First-principles data

## wurtzite InN (P63mc), palladium substituting for indium (Pd_In)
r²SCAN results
Bader charge of the Pd atom in charge state +3: 0.56 e
Bader charge of the Pd atom in charge state +1: 0.91 e
Bader charge of the Pd atom in charge state 0: 0.82 e